DFT results

r²SCAN predicts that Ga substituting for Si in Sc7Si2Te2 (Imm2) (1 in 6) has an a of 4.011 Å, a lattice constant b of 13.79 Å, a c-axis length of 8.847 Å, a mean dopant–neighbour distance over the 9 closest atoms of 2.908 Å and a volume change per atom of 0.423 %.
HSE06 predicts that InGa₄As₄Sb (Cm) has an a of 13.75 Å, a lattice constant b of 4.141 Å, a c-axis length of 10.15 Å, a ρ of 5.385 g/cm3, an average nearest-neighbor distance ⟨dNN⟩ of 2.493 Å and an interaxial angle β in the conventional cell of 119.6 degrees.
r²SCAN gives hafnium substituting for yttrium (next to 2 C and 1 N) in Y₈C₃N (R3̄m) (x_Hf = 12.5%) an a of 7.088 Å, a c-axis length of 17.84 Å, a mean dopant–neighbour distance over the 3 closest atoms of 2.202 Å and a volume change per atom of -4.231 %.
r²SCAN predicts that Sc substituting for Y (next to 6 N and 2 O) in YTaN2O (Pmc21) (1 in 8) has an a of 7.831 Å, a lattice constant b of 5.475 Å, a c-axis length of 5.682 Å, a mean dopant–neighbour distance over the 8 closest atoms of 2.479 Å and a volume change per atom of -1.096 %.
r²SCAN predicts that Rh₆Bi₃Te₈Se (P1) (small pair separation) has an a of 9.652 Å, a lattice constant b of 9.592 Å, a c-axis length of 9.675 Å and a shortest Se–Se distance of 3.433 Å.
r²SCAN predicts that AgCu₃Al₃ (R3m) has an a of 2.761 Å and a c-axis length of 45.19 Å.
r²SCAN predicts that La substituting for Ca in CaPd4P2 (P42/mnm) (1 in 4) has an a of 7.832 Å, a c-axis length of 3.707 Å, a mean dopant–neighbour distance over the 20 closest atoms of 3.313 Å and a volume change per atom of 1.136 %.
HSE06 predicts that barium substituting for strontium (site 2 of 2) in Sr₅Cu₂O₈ (I4/mmm) (1-in-15 replacement) has an a of 8.094 Å, a c-axis length of 6.551 Å, a mean dopant–neighbour distance over the 8 closest atoms of 2.702 Å and a volume change per atom of 1.246 %.